Computed values

zinc metagermanate ilmenite, (10-11) surface, 8.2 Å film / hybrid DFT (HSE06) / E_vac − E_VBM 8.25 eV
C₃NH₅Br, iodine replacing bromine (I(Br)) in a sheet, 25% I / SCAN (remark: doubtful) / E_vac − E_VBM 6.72 eV
scandium sesquiselenide (Fddd, no. 70), (001) surface, 22.8 Å film / DFT (r2SCAN) / E_vac − E_VBM 5.45 eV
HgZn₂Se₂Te (P3m1, no. 156), (11-20) surface, 8.4 Å film / hybrid DFT (HSE06) / E_vac − E_VBM 5.98 eV